At the scalar-relativistic r2SCAN level, the F + Sc system (two neutral atoms in free space) (fluorine projectile, scandium target at rest, energies in the laboratory system, classical scattering by the repulsive branch of the lowest state identified) (remark: not checked against measurements) shows a nuclear stopping cross-section S_n(E) at E = 142 eV of 130 eV Å², a nuclear stopping cross-section S_n(E) at E = 427 eV of 226 eV Å², a nuclear stopping cross-section S_n(E) at E = 1423 eV of 363 eV Å² and a nuclear stopping cross-section S_n(E) at E = 4268 eV of 444 eV Å². At the LC-ωPBE-D3(BJ)/SMD//B3LYP-D4 level, the wet-etch step in which aqueous HF2⁻ and NH4⁺ together break the Hf-O bond of the HfO2 model Hf(OH)3-OHf(OH)3 (3 additional explicit water molecules, 1 M preassociated etchant, incoming ligand binds to the metal first) (remark: this method missed its lab check; includes the metal's uptake of water; the metal may hold too few waters; forms with a further bridge, which can be much lower, were left out) shows a Gibbs free energy of association of the separated reactants into the reactant complex at 25 °C of -84.9 kJ mol⁻¹, a Gibbs energy of activation Δ‡G for TS1 measured from the isolated reactants (formation of the Hf-F bond, 25 °C) of -65.1 kJ mol⁻¹, a free energy at 25 °C of the intermediate with the bond unbroken and a new non-aqua ligand on the metal centre, relative to the isolated reactants of -166.4 kJ mol⁻¹, a Gibbs free energy of TS2 (Hf–O bond cleavage) relative to the separated reactants at 25 °C of -94.6 kJ mol⁻¹ and a relative Gibbs energy of the post-reaction complex (25 °C, separated reactants as zero) of -126.5 kJ mol⁻¹. According to r2SCAN ΔSCF on r2SCAN+rVV10 geometries, a C atom (bonded to 3 H and O) of intact adsorbed MeOH on clean (001) face of TiSi2 in the C54 structure (θ = 0.64 nm⁻²) (remark: not checked against measurements; the thin slab distorts; the surface is metastable, as it has a lower form) has a core-level C 1s binding-energy shift (relative to C bonded to 3 H and O in gaseous MeOH, after adding the adsorbate-free surface's work function) of -1.31 eV, an initial-state part of the C 1s shift (relative to C bonded to 3 H and O in gaseous MeOH, after adding the adsorbate-free surface's work function) of 1.18 eV and a final-state (screening) part of the C 1s shift (relative to C bonded to 3 H and O in gaseous MeOH, after adding the adsorbate-free surface's work function) of -2.49 eV. According to r2SCAN, Ge on Si's site in TaSi2 [P6222] has a relaxation volume V_rel calculated with a supercell of 243 lattice sites of 2.4 Å^3, a separation between the defect atom and its nearest Si neighbour of 2.59 angstrom and a net atomic charge of the Ge defect atom from Bader analysis of -0.53 e. At the r2SCAN level, B substituting for Si at the metastable form of the coincidence interface of C54 TiSi2(001) with N-terminated wurtzite AlN(000-1) (substituting for Si 0.6 Å from the interface plane, one solute atom per 0.79 nm², matched at 4:9 surface cells, rotated by 0.1°, AlN strained by 2.5% and 1.9%, with a the shortest axis and c the longest) (remark: not checked against measurements; an idealized interface, with no sites tried inside the AlN; the clean interface may be only metastable) shows a solute segregation energy, referenced to a substitutional site in bulk TiSi2 (negative values favour segregation) of -1.24 eV. At the HSE06 on r2SCAN geometries level, an In atom (bonded to 5 O; to 6 O without the defect; 2.33 Å from the defect) at an O vacancy (charge +2; the missing O was bonded to 2 In, 1 Ga and 1 Zn; nearest metals In at 2.3 Å, In at 2.3 Å, Zn at 2.5 Å, Ga at 2.9 Å and In at 3.3 Å) in amorphous In-Ga-Zn oxide (In:Ga:Zn = 5:1:3) (remark: such values missed their lab check, which had only other elements; a learned potential made the glass; the structure isn't a minimum in HSE06; includes a lasting rearrangement of the glass) shows a ¹¹⁵In NQCC (C_Q) of 229 MHz. At the r2SCAN level, CdTe [F-43m] (in tension along [100], other stresses relaxed) (remark: past the first instability in r2SCAN) shows a transverse strain perpendicular to the loading direction and to [010] at 32.5% tensile strain of -9.1 %, a transverse strain perpendicular to the loading direction and to [010] at 35% tensile strain of -9.5 %, a transverse strain perpendicular to the loading direction and to [010] at 37.5% tensile strain of -9.8 %, a transverse strain perpendicular to the loading direction and to [010] at 40% tensile strain of -10.2 %, a transverse strain perpendicular to the loading direction and to [010] at 42.5% tensile strain of -11.0 % and a transverse strain perpendicular to the loading direction and to [010] at 45% tensile strain of -11.8 %. At the DD-RSH-CAM level, F replacing Sb in InSb (remark: an unsure finite-size correction; a charge may not be stable; spin-orbit coupling matters here, and is left out; this method missed its lab check) shows a transition level (+2/0) above E_v of 0.11 eV and a transition level (+2/0) below E_c of 0.32 eV. At the a collision-limit estimate on PBE0-D3(BJ) level, the gas-phase reaction SnCl4(NHMe2) → SnCl4 + HNMe2 (remark: not checked against measurements) shows a log10 of the upper-bound first-order rate constant (s⁻¹) in the high-pressure limit at 200 °C of 9.5, a log10 of the upper-bound first-order rate constant (s⁻¹) in the high-pressure limit at 300 °C of 11.0 and a log10 of the upper-bound first-order rate constant (s⁻¹) in the high-pressure limit at 400 °C of 12.0. At the r2SCAN+rVV10 level, wurtzite GaN with 16.7% Ca and 16.7% Ti on the cation sublattice (fully relaxed, one Ga32Ca8Ti8N48 SQS, uniform switching through the layered hexagonal (P6_3/mmc) structure) shows an average relative displacement of anions and cations on polarization reversal of 1.225 angstrom and an effective charge per anion over the polarisation reversal path of -3.04 e. At the PBE0-D3(BJ)//ωB97X-D3(BJ) level, the reactant complex of the gas-phase ligand exchange Ni(tmeda)Cl2 + AlH3 → NiH(tmeda)Cl + AlH2Cl (triplet; tmeda: tetramethylethylenediamine) (remark: not checked against measurements) shows a relative enthalpy ΔH at 298 K (isolated reactants taken as zero) of -99.8 kJ mol⁻¹. According to rev-vdW-DF2, B adatom on Mo(110) precovered with 10.7 F atoms per nm² (lateral cell area: 1.12 nm²) (remark: this method missed its lab check on clean surfaces; the layer has a lower arrangement that the search missed) has a formation energy relative to BH3(g) and H2(g) of -0.71 eV and a weakening of adsorption relative to the clean surface (positive if weaker) of 0.26 eV. At the PBEsol ΔSCF on r2SCAN+rVV10 geometries level, a C atom (bonded to 3 H and C) of intact adsorbed acetic acid on amorphous Al2O3 with 7.2 OH per nm² (coverage 0.90 per nm²) (remark: one small patch, and a learned potential made the glass; the surface is metastable, as it has a lower form) shows a C 1s core ionization energy (relative to the vacuum level of the surface with no adsorbate, calibrated using one experimental peak) of 291.12 eV. At the r2SCAN+rVV10 level, polar o-Hf0.5Zr0.5O2 with 9.38% of the cations replaced by Ce (relaxed lattice parameters and positions (zero stress), one Zr15Hf14Ce3O64 SQS, no configurational averaging) shows an average Bader charge of Ce of 2.41 e, an average Bader charge of Hf of 2.73 e, an average Bader charge of Zr of 2.69 e and an average Bader charge of O of -1.34 e. At the optB88-vdW//rev-vdW-DF2 level, the cyclo-CH2CH2CH2CH2CHCH adsorption structure on Cu(111) (remark: the same calculation in rev-vdW-DF2 missed its lab check) shows an adsorption energy, with more negative values meaning stronger binding of -0.71 eV and a formation energy relative to CH4(g) and H2(g) of 4.50 eV. At the r2SCAN + Boltzmann transport level, L10 PtZn [P4/mmm] (remark: this method missed its lab check) shows an electron mean free path λ along a at 295 K, from the ρλ product and the phonon-limited resistivity of 35.8 nm, a c-axis electron mean free path at 295 K, ρλ/ρ_ph of 32.8 nm, a current-weighted electron MFP along a at 295 K of 38.0 nm and a λ_e along c (current-weighted, T = 295 K) of 35.7 nm.